Computed values

CuHg2BSeS3 in P1
functional: HSE06 hybrid DFT
remark: doubtful: it includes the strain energy of another functional's geometry
excess enthalpy over a mechanical mixture of I4̄ CuHg₂BS₄ and I4̄ CuHg₂BSe₄: 1.809 meV per atom

B1 Cu1 Hg2 S2 Se2 in P1, triclinic
functional: MS1
remark: doubtful: it includes the strain energy of another functional's geometry
excess enthalpy over a mechanical mixture of I4̄ CuHg₂BS₄ and I4̄ CuHg₂BSe₄: 0.047 meV per atom

CuHg2BSe3S in P1
functional: r2SCAN meta-GGA
excess enthalpy over a mechanical mixture of I4̄ CuHg₂BS₄ and I4̄ CuHg₂BSe₄: -0.243 meV per atom